PtPdY2 in P21/m | r2SCAN meta-GGA | width of the hyperbolic region 0.00 eV | ⟨ε_2^inter⟩ (800–2500 nm) 33
Mo6WV5 in Immm | r2SCAN meta-GGA | width of the hyperbolic region 0.00 eV | ⟨ε_2^inter⟩ (800–2500 nm) 35
Zn6La2Sr in P6/mmm | r2SCAN meta-GGA | width of the hyperbolic region 0.00 eV | ⟨ε_2^inter⟩ (800–2500 nm) 39
Mg7Ag5In in Imm2 | r2SCAN meta-GGA | width of the hyperbolic region 0.00 eV | ⟨ε_2^inter⟩ (800–2500 nm) 90
GaLa2CaO in P4/mmm | r2SCAN meta-GGA | width of the hyperbolic region 0.00 eV | ⟨ε_2^inter⟩ (800–2500 nm) 26
AlPd2Mg in P4/mmm | r2SCAN meta-GGA | width of the hyperbolic region 0.00 eV | ⟨ε_2^inter⟩ (800–2500 nm) 19
AgCuTi in P4/nmm | r2SCAN meta-GGA | width of the hyperbolic region 0.00 eV | ⟨ε_2^inter⟩ (800–2500 nm) 50
PdRh4Ca2As3 in P-4m2 | r2SCAN meta-GGA | width of the hyperbolic region 0.00 eV | ⟨ε_2^inter⟩ (800–2500 nm) 33
In3Ir2NiY3 in P-62m | r2SCAN meta-GGA | width of the hyperbolic region 0.00 eV | ⟨ε_2^inter⟩ (800–2500 nm) 38
PtPd2NaSi2 in Imm2 | r2SCAN meta-GGA | width of the hyperbolic region 0.00 eV | ⟨ε_2^inter⟩ (800–2500 nm) 28
BiPd2La in Pmmn | r2SCAN meta-GGA | width of the hyperbolic region 0.00 eV | ⟨ε_2^inter⟩ (800–2500 nm) 29
Ba2MgAg4Sn3 in P-4m2 | r2SCAN meta-GGA | width of the hyperbolic region 0.00 eV | ⟨ε_2^inter⟩ (800–2500 nm) 29
Zn3AgSr2 in Fmmm | r2SCAN meta-GGA | width of the hyperbolic region 0.00 eV | ⟨ε_2^inter⟩ (800–2500 nm) 23
Al3CuPd4 in P4/mmm | r2SCAN meta-GGA | width of the hyperbolic region 0.00 eV | ⟨ε_2^inter⟩ (800–2500 nm) 18
AuPd3La4 in Pmm2 | r2SCAN meta-GGA | width of the hyperbolic region 0.00 eV | ⟨ε_2^inter⟩ (800–2500 nm) 24
Pd3NiLa4 in Pmm2 | r2SCAN meta-GGA | width of the hyperbolic region 0.00 eV | ⟨ε_2^inter⟩ (800–2500 nm) 21
CaNi2Si in Cmcm | r2SCAN meta-GGA | width of the hyperbolic region 0.12 eV | ⟨ε_2^inter⟩ (800–2500 nm) 19
Au3PtNb12 in Pmmm | r2SCAN meta-GGA | width of the hyperbolic region 0.00 eV | ⟨ε_2^inter⟩ (800–2500 nm) 71
Ni3BaGe2 in P63/mmc | r2SCAN meta-GGA | width of the hyperbolic region 0.00 eV | ⟨ε_2^inter⟩ (800–2500 nm) 20
Zn6PdSr2 in P-3m1 | r2SCAN meta-GGA | width of the hyperbolic region 0.00 eV | ⟨ε_2^inter⟩ (800–2500 nm) 46
ScLaS2 in R-3m | r2SCAN meta-GGA | width of the hyperbolic region 0.00 eV | ⟨ε_2^inter⟩ (800–2500 nm) 13
Ga2AgCuCa in I-4m2 | r2SCAN meta-GGA | width of the hyperbolic region 0.00 eV | ⟨ε_2^inter⟩ (800–2500 nm) 22
Mg9YLa2 in R-3m | r2SCAN meta-GGA | width of the hyperbolic region 0.00 eV | ⟨ε_2^inter⟩ (800–2500 nm) 42
AlZnPdRh in P4mm | r2SCAN meta-GGA | width of the hyperbolic region 0.00 eV | ⟨ε_2^inter⟩ (800–2500 nm) 24